La$_2$Zn$_2$Zr$_3$ [R3m] | PBEsol | V/N: 24 A^3/atom
D019 Fe$_3$Ga, Hg-for-Ga substitution (Hg$_\text{Ga}$), sublattice concentration 1/6 | optPBE-vdW | N(E) within ~0.4 eV of E$_F$: 0.883 states/eV per atom | electron spin polarization in an energy window around E$_F$: -6.00 % | total magnetic moment per cell: 38.65 μ_B | largest atomic spin magnetic moment: 2.189 μ_B
(100)-oriented AlO$_3$V surface [P2$_1$/m], thickness t = 19.6 Å | PET-OMat-S (machine-learned potential) (remark: not the ground state) | surface formation energy: 1.4 J/m2
SnTe$_8$Ti$_4$ [R$\bar{3}$m], neutral vacancy on the Ti sublattice (V$_\text{Ti}$) (site 2 of 2), 26 atoms per supercell | r2SCAN (remark: doubtful) | total magnetic moment per cell: 0.051 μ_B | largest atomic spin magnetic moment: 0.610 μ_B